Simulation summary

Crystal  Case  Functional  Ionization potential [eV]
In5GaTe6  2D sheet  AM05  5.23